Calculated properties

Crystal, Space group, Case, Theory, Remark, Result
zinc-blende IrN, -, -, DFT-HSE06, -, calculated band gap 0.00 eV
LaCuNb2O7Cl, "P4/mmm, no. 123", -, PBEsol+SOC, -, density of states within about 0.4 eV of the Fermi energy 0.173 states/eV per atom; highest spin magnetic moment among all atomic sites 0.321 Bohr magnetons; largest magnitude of the atomic orbital moment μL 0.012 Bohr magnetons
Sc6RuTe2, "P-62m, no. 189", -2.25% uniaxial deformation along [1-100], DFT-PBEsol, -, strain energy per atom 2.294 meV/atom; longitudinal stress in uniaxial tension (+) or compression (−) -1.606 GPa
Na2LiAu3C6, "R32, no. 155", -, DFT-HSE06, -, photon energy at which the absorption coefficient reaches 10 μm⁻¹ 3.469 eV; RI at 589 nm 2.037; RI at 193 nm 1.343; imaginary refractive index (193 nm) 1.164
LaAlTiO5, "C2/c, no. 15", -, DFT-PBEsol, -, calculated direct band gap 3.569 eV
LiScRhSb, "F-43m, no. 216", -, HLE16, doubtful, direction-averaged optical dielectric constant 20.70; direction-averaged n(0) 4.550
Hf3S4SeTe, "P3m1, no. 156", "+1.6% (0001) biaxial strain, out-of-plane dimension fixed", r2SCAN+D3(BJ), -, average nearest-neighbour interatomic distance 2.612 Å; shortest Te–X distance (X in the first shell) 2.863 Å; maximum distance from Te to its first-shell neighbors 2.863 Å
Ti2Co7, "Fmmm, no. 69", -, r2SCAN+rVV10, doubtful, magnetic moment 1.05 Bohr magnetons per atom
RbLaS2, "R-3m, no. 166", -, DFT-PBEsol, -, Debye temperature ΘD from the average sound velocity 255.6 K
YRh2Si2, "I4/mmm, no. 139", -, DFT-HSE06, -, calculated band gap 0.00 eV
MgLi2SnS4, I-42m, -, MS1, doubtful, directionally averaged hole effective mass (harmonic mean) 0.834 mₑ
MnTeS2, "R-3m, no. 166", -1% (0001) biaxial strain, DFT (LDA), doubtful, "magnetocrystalline anisotropy energy (MAE, easy axis positive) -0.164 meV/atom"
delafossite CuInO2, "R-3m, no. 166", sheared by +4.5% between the [1-100] and [11-20] axes, DFT-PBEsol, -, strain energy per atom 4.322 meV/atom; shear stress 2.254 GPa
D022 Pd3In, -, -3% (001) biaxial strain, PET-OMat-S (machine-learned potential), -, strain energy per atom 9.989 meV/atom; average in-plane stress (σxx + σyy)/2 (tensile > 0) -3.415 GPa
GdPdAl, Pnma, -, PBEsol+SOC, -, density of states within about 0.4 eV of the Fermi energy 0.855 states/eV per atom; highest spin magnetic moment among all atomic sites 6.779 Bohr magnetons; largest magnitude of the atomic orbital moment μL 0.061 Bohr magnetons
VHf2SeS5, "Cm, no. 8", under an applied pressure of 2 GPa, DFT (LDA), -, calculated band gap 0.00 eV
CsHgTlCl6, "P312, no. 149", +1% uniaxial deformation along [11-20], DFT-PBEsol, -, strain energy per atom 0.084 meV/atom; longitudinal stress in uniaxial tension (+) or compression (−) 0.087 GPa
Mo3WS12, "Cm, no. 8", -, DFT-r2SCAN, doubtful: it includes the strain energy of another functional's geometry, E_f -0.35 eV atom⁻¹
Cu2CoI4, "Fmm2, no. 42", +1.5% (001) biaxial strain, PBEsol+DMFT, -, long-time d-shell moment in the paramagnet (maximum over sites) 2.904 Bohr magnetons; instantaneous d-shell moment (maximum over sites) 2.926 Bohr magnetons
WCr2PtC, "P4/mmm, no. 123", +1% (001) biaxial strain, HISS, -, magnetic moment 0.07 Bohr magnetons per atom
Ti2CSb, "P6_3/mmc, no. 194", -, DFT-r2SCAN, -, a-axis length 3.239 Å; cell length c 13.14 Å; crystal density 6.384 g/cm³; average nearest-neighbour interatomic distance 2.343 Å
Ni2Ti3Cu3Al2, "Pm, no. 6", -, MACE-MPA-0 (machine-learned potential), -, compression modulus 130 GPa
In4BP2As3, "R3m, no. 160", -, DFT-r2SCAN, -, a-axis length 4.098 Å; cell length c 50.57 Å; crystal density 5.126 g/cm³; average nearest-neighbour interatomic distance 2.421 Å
Ir3NiCu2, "P4mm, no. 99", -, r2SCAN-L, -, calculated band gap 0.00 eV